Calculated properties

When an F atom (bonded to 2 Hf of the surface) of reacted F2 (split into 2 × F (on Hf)) on F-terminated m-HfO2(-111) (18.3 F nm⁻²) (coverage = 0.76/nm2) is calculated with r2SCAN+rVV10 (remark: the surface is metastable, as it has a lower form; other products may be lower), the minimum adsorbate–substrate bond length d(F–Hf) is 2.11 Å, the max. F-Hf bond length (adsorbate-substrate) is 2.14 Å and the height relative to the topmost heavy atom of the surface before adsorption is -0.8 Å.